With HSE06, we obtain for RbCu2PSe4 [P3121] a theoretical band gap Eg of 1.98 eV.